DFT results

Compound  Symmetry  System  Theory  ΔE vs. the undeformed cell [meV atom⁻¹]  Stress along the uniaxial loading direction (positive for tension) [GPa]
lanthanum lutetium scandium oxide (La4LuSc3O12)  P-1  +2% uniaxial deformation along [001], cell otherwise fixed  PBEsol  3.551  4.498
ordered Sc0.5Al0.5N  Cm  +3% uniaxial deformation along [001], cell otherwise fixed  r2SCAN  4.779  4.648